First-principles data

formula  symmetry  system  theory  E_vac − EF [eV]
Y₅Ir₃  #193  (0001) slab, alt. termination  DFT (r2SCAN)  2.9